Simulation summary

According to rev-vdW-DF2, ordered Sn0.5Ge0.5S0.5Te0.25Se0.25 in Pm has an energy of mixing from SnGeSSe and SnGeSTe in the Pmn21 structure of 4.466 meV/atom.